Simulation summary

As measured, HfO2 (phase not stated) has a band gap of 5.5 eV (bulk). ferroelectric orthorhombic hafnium oxide was studied in hybrid DFT (HSE06), where its calculated widest gap in the density of states around E<sub>F</sub> equals 6.008 eV and its calculated energy of the lowest unoccupied state relative to the highest occupied state equals 6.008 eV. Within SevenNet-0 (machine-learned potential), LuScNiGa (I4/mmm, no. 139) is found to have an aggregate shear-wave velocity V<sub>S</sub> of 1.569 km/s and an elastic Debye temperature θ<sub>D</sub> of 199.7 K. A neutral Si monovacancy in titanium orthosilicate (F-43m, no. 216) (24-atom simulation cell) was studied in DFT (r2SCAN), where its average outward breathing displacement of the defect's nearest neighbours equals -0.056 Å and its largest displacement of a host atom equals 0.056 Å. Cr incorporated on the Al sublattice (6-fold site) in theta-alumina (on 1 of 12 sublattice sites) was studied in GAM (remark: doubtful: it includes the strain energy of another functional's geometry), where its substitutional energy equals 1.97 eV. CuMnRhSe<sub>4</sub> (Imma, no. 74) was studied in DFT (PBEsol) (remark: not the ground state), where its density of electronic states g(E) within roughly 0.4 eV on either side of the Fermi level equals 0.476 states/eV per atom, its spin polarization P close to the Fermi level equals -10.00 % and its highest spin moment of any atom equals 2.806 μ_B. Within DFT (r2SCAN), Pd incorporated on the Ru sublattice in CsCl-type ruthenium monosilicide (on 1 of 16 sublattice sites) is found to have a cell parameter a of 2.923 Å, an average distance from the impurity site to the 8 nearest atoms of 2.576 Å and a relative change in mean atomic volume of 0.977 %. Within hybrid DFT (HSE06), Sn incorporated on the Bi sublattice in Ba<sub>2</sub>ScBiO<sub>6</sub> (Fm-3m, no. 225) (on 1 of 4 sublattice sites) (remark: doubtful) is found to have a total spin magnetic moment of the cell of 1 μ_B. Within DFT (r2SCAN), As incorporated on the Si sublattice in Zr<sub>3</sub>Pd<sub>4</sub>Ge<sub>2</sub>Si<sub>2</sub> (C2/m, no. 12) (on 1 of 6 sublattice sites) is found to have a cell parameter a of 7.931 Å, a b-axis length of 13.36 Å, a c of 4.006 Å, an average distance from the impurity site to the 6 nearest atoms of 2.551 Å and a relative change in mean atomic volume of 0.682 %. Mn substituting for Co in LaCoPdSb2 (Cmme) (1 in 6) was studied in DFT (PBEsol), where its substitutional energy equals 1.03 eV. As incorporated on the S sublattice (site 3 of 4) in Pb<sub>5</sub>Sn<sub>3</sub>S<sub>4</sub>Se<sub>4</sub> (Pmm2, no. 25) (As doping level: 25%) was studied in DFT (r2SCAN) (remark: doubtful: the cell's symmetry or starting geometry may have kept it from a lower structure), where its cell parameter a equals 6.019 Å, its b-axis length equals 5.980 Å, its c equals 12.32 Å, its average distance from the impurity site to the 6 nearest atoms equals 3.008 Å and its relative change in mean atomic volume equals -0.246 %. Within hybrid DFT (HSE06), the (10-10) face of Au<sub>7</sub>In<sub>6</sub>Sb<sub>2</sub> (P-3m1, no. 164) (7.9 Å slab) is found to have a WF of 4.49 eV. The (010) face of HT-TiPtGe (7.7 Å slab) was studied in hybrid DFT (HSE06), where its calculated energy band gap equals 0.00 eV. The (10-10) face of dihafnium nitride (P-3m1, no. 164) (11.1 Å slab) was studied in DFT (r2SCAN), where its γ<sub>surf</sub> equals 2.77 J/m². Within r2SCAN+SOC, a neutral Mg-on-Ga antisite in MgLaGa<sub>2</sub>Al (I-4m2, no. 119) (25-atom simulation cell) is found to have a density of electronic states g(E) within roughly 0.4 eV on either side of the Fermi level of 0.370 states/eV per atom. Within optB88-vdW, a neutral Te self-interstitial in Cd<sub>6</sub>Se<sub>5</sub>Te (Pmm2, no. 25) (24-atom simulation cell, with respect to the elemental phases) is found to have an E<sub>form</sub> of 1.92 eV. Within r2SCAN+rVV10, a neutral Pt vacancy (8-fold site) in Pt3NiAl4 (P4/mmm) (32-atom cell, from the pure elements) is found to have an E<sub>form</sub> of 1.39 eV. Within r2SCANh, Cd incorporated on the Tl sublattice in Li<sub>2</sub>TlI<sub>3</sub> (P-4m2, no. 115) (on 1 of 4 sublattice sites) is found to have a calculated widest gap in the density of states around E<sub>F</sub> of 1.428 eV, a calculated energy of the lowest unoccupied state relative to the highest occupied state of 0.974 eV, a total spin magnetic moment of the cell of 1 μ_B and a highest spin moment of any atom of 0.355 μ_B. Ti<sub>2</sub>NbMn<sub>3</sub> (P4/mmm, no. 123) was studied in rVV10, where its calculated energy band gap equals 0.00 eV. Within DFT (PBEsol), LaIrZn (Imma, no. 74) is found to have a mean atomic volume of 18.6 A^3/atom. Within DFT (r2SCAN), the (111) face of Ag<sub>3</sub>ZnIn<sub>8</sub> (Pm-3m, no. 221) (3.8 Å slab) is found to have a γ<sub>surf</sub> of 0.52 J/m². The (100) face of Ta<sub>4</sub>WC<sub>5</sub> (C2/m, no. 12) (4.5 Å slab) was studied in vdW-DF-cx (remark: doubtful: it includes the strain energy of another functional's geometry), where its γ<sub>surf</sub> equals 3.88 J/m². Within DFT (PBEsol), Si incorporated on the Sb sublattice (site 1 of 3) in Sr<sub>2</sub>Ni<sub>3</sub>AuSb<sub>4</sub> (C222, no. 21) (on 1 of 12 sublattice sites) is found to have a substitutional energy of 0.07 eV. Pb incorporated on the Ti sublattice in Ti<sub>2</sub>AlN (P6<sub>3</sub>/mmc, no. 194) (Pb doping level: 6.25%) was studied in hybrid DFT (HSE06), where its density of electronic states g(E) within roughly 0.4 eV on either side of the Fermi level equals 0.322 states/eV per atom. A neutral In monovacancy in ScPd<sub>2</sub>In<sub>2</sub> (P-3m1, no. 164) (30-atom simulation cell) was studied in DFT (r2SCAN), where its density of electronic states g(E) within roughly 0.4 eV on either side of the Fermi level equals 0.412 states/eV per atom. Cd<sub>2</sub>OTe (I-42d, no. 122) was studied in DFT (r2SCAN), where its mean atomic volume equals 24.0 A^3/atom. A neutral Pt-on-Ge antisite (4-fold site) in Ca<sub>2</sub>Cu<sub>4</sub>PtGe<sub>3</sub> (P-4m2, no. 115) (30-atom simulation cell) was studied in DFT (r2SCAN), where its average outward breathing displacement of the defect's nearest neighbours equals 0.086 Å and its largest displacement of a host atom equals 0.095 Å. Cd3Zn3SSe5 (P1) was studied in DFT (r2SCAN), where its calculated widest gap in the density of states around E<sub>F</sub> equals 1.436 eV and its calculated energy of the lowest unoccupied state relative to the highest occupied state equals 1.436 eV. Within HISS, the (11-20) face of KTlO<sub>2</sub> (R-3m, no. 166) (5.2 Å slab) is found to have a calculated minimum vertical band gap of 3.597 eV. Li4Ga4S4TeSe3 (P1) was studied in B3LYP+SOC, where its calculated energy band gap equals 3.50 eV. A film with its surfaces parallel to the (001) planes of Au<sub>2</sub>Ag<sub>8</sub>Zn (about 12 Å thick, orientation given in the ordered crystal's axes, with copper in place of the outermost silver) was studied in DFT (PBEsol), where its density of electronic states g(E) within roughly 0.2 eV on either side of the Fermi level equals 0.277 states/eV per atom. Within DFT (PBEsol), Pd incorporated on the Au sublattice in Sc<sub>2</sub>AuAl<sub>3</sub> (R-3m, no. 166) (on 1 of 8 sublattice sites) is found to have a density of electronic states g(E) within roughly 0.4 eV on either side of the Fermi level of 0.718 states/eV per atom. Within r2SCAN+D3(BJ), S incorporated on the Cl sublattice (2-fold site) in TaOCl<sub>2</sub>Br (C2/m, no. 12) (on 1 of 12 sublattice sites) is found to have a cell parameter a of 13.09 Å, a b-axis length of 3.799 Å, a c of 11.35 Å, an average distance from the impurity site to the 2 nearest atoms of 2.556 Å and a relative change in mean atomic volume of 0.009 %.